{"compound": "PtAlO4", "space_group": "I41md", "method": "r²SCAN", "phonon mean free path at which the normalized cumulative κL reaches 0.5 (BTE with r2SCAN, T = 300 K) [nm]": 138.8, "4ph scattering rate Γ_4ph normalised by the total rate for heat-carrying modes at 300 K (BTE with r2SCAN force constants) [%]": 2.0, "κL(isotopically pure)/κL(natural) − 1 (r2SCAN, 300 K) [%]": 0.76}